HSE12s run on tetragonal Hf2ZrTiN4 (No. 123), point defect B_N (next to 4 Hf and 2 Zr), 1 in 16 finished: density of states within about 0.4 eV of the Fermi level = 0.314 states/eV per atom